First-principles data

r2SCAN run on Al₄Bi₃Sb in I4mm, #107 (remark: doubtful: it relaxed to a cell whose proportions differ from the given one's by over 8%) finished: bulk modulus = 18 GPa
PBEsol+D3(BJ) run on CuGaSiTe4 in I-4 finished: bulk modulus = 45 GPa